| compound | symmetry | system | theory | remark | surface energy γ [J/m^2] |
|---|---|---|---|---|---|
| UPAs(100) surface | P4/nmm | d_slab = 7.6 Å | PBEsol+SOC | doubtful | 1.62 |
| InGa2Te4(101) surface | I-42m | d_slab = 16.3 Å | PET-OMAD-S (machine-learned potential) | - | 0.24 |
| TaNbGe4(100) surface | C2/m | d_slab = 8.5 Å | HSE06 hybrid DFT | doubtful: it includes the strain energy of another functional's geometry | 1.43 |
| TiNiSi | P-62m | (10-10) surface, 15.7 Å film | HISS | doubtful: it includes the strain energy of another functional's geometry | 2.88 |